CuIr2Mg5 (Pbam) / r2SCAN / R(450 nm): 55 % / R(550 nm): 58 % / R(633 nm): 62 % / R(650 nm): 63 %
Zr6NbIn5 (Cmmm) / r2SCAN / R(450 nm): 51 % / R(550 nm): 53 % / R(633 nm): 52 % / R(650 nm): 53 %
Ta2MoSe6 (C2/m) / r²SCAN+rVV10 / R(450 nm): 35 % / R(550 nm): 39 % / R(633 nm): 35 % / R(650 nm): 34 %
Zn2Ag5Sr5 (C2/m) / r2SCAN / R(450 nm): 63 % / R(550 nm): 66 % / R(633 nm): 67 % / R(650 nm): 67 %
Ti2Pd5Pt (Pbam) / r2SCAN / R(450 nm): 57 % / R(550 nm): 68 % / R(633 nm): 67 % / R(650 nm): 66 %
Mo5V6Si (Immm) / r2SCAN / R(450 nm): 57 % / R(550 nm): 59 % / R(633 nm): 62 % / R(650 nm): 62 %
Cu2NiCa (R-3m) / r2SCAN / R(450 nm): 54 % / R(550 nm): 55 % / R(633 nm): 55 % / R(650 nm): 55 %
Sr2Pd4CuSn3 (P-4m2) / r2SCAN / R(450 nm): 47 % / R(550 nm): 52 % / R(633 nm): 64 % / R(650 nm): 66 %
PtIrZrSc (F-43m) / r2SCAN / R(450 nm): 26 % / R(550 nm): 37 % / R(633 nm): 66 % / R(650 nm): 69 %
ScTe2 (Cmcm) / r²SCAN+rVV10 / R(450 nm): 36 % / R(550 nm): 42 % / R(633 nm): 42 % / R(650 nm): 42 %
Rh6TiMg5 (Cmmm) / r2SCAN / R(450 nm): 53 % / R(550 nm): 54 % / R(633 nm): 54 % / R(650 nm): 53 %
VHfSi (Pnma) / r2SCAN / R(450 nm): 47 % / R(550 nm): 50 % / R(633 nm): 53 % / R(650 nm): 53 %
GaPt3Si2 (P21/m) / r2SCAN / R(450 nm): 48 % / R(550 nm): 50 % / R(633 nm): 52 % / R(650 nm): 53 %
Pt3Mg3Y2La (Amm2) / r2SCAN / R(450 nm): 47 % / R(550 nm): 58 % / R(633 nm): 56 % / R(650 nm): 55 %
InPtMg (P-62m) / r2SCAN / R(450 nm): 69 % / R(550 nm): 75 % / R(633 nm): 74 % / R(650 nm): 75 %
BiSnTi6 (Pm-3) / r2SCAN / R(450 nm): 47 % / R(550 nm): 53 % / R(633 nm): 56 % / R(650 nm): 57 %
Pt2PTe2 (P63/mmc) / r²SCAN+rVV10 / R(450 nm): 56 % / R(550 nm): 58 % / R(633 nm): 59 % / R(650 nm): 59 %
D03 Ni3Sb / r2SCAN / R(450 nm): 39 % / R(550 nm): 36 % / R(633 nm): 45 % / R(650 nm): 48 %
AgCu2Mg8 (C2/m) / r2SCAN / R(450 nm): 84 % / R(550 nm): 85 % / R(633 nm): 81 % / R(650 nm): 81 %
Pt4Nd3 (R-3) / r2SCAN / R(450 nm): 49 % / R(550 nm): 51 % / R(633 nm): 55 % / R(650 nm): 55 %
Au2CeNaP2 (P-3m1) / r2SCAN / R(450 nm): 41 % / R(550 nm): 43 % / R(633 nm): 43 % / R(650 nm): 43 %
Fe6MnV (Pm-3) / r2SCAN / R(450 nm): 56 % / R(550 nm): 57 % / R(633 nm): 59 % / R(650 nm): 59 %
A15 Mo3Al (Pm-3n) / r2SCAN / R(450 nm): 56 % / R(550 nm): 60 % / R(633 nm): 59 % / R(650 nm): 59 %
In5LaSr4 (P4/mmm) / r2SCAN / R(450 nm): 60 % / R(550 nm): 59 % / R(633 nm): 64 % / R(650 nm): 64 %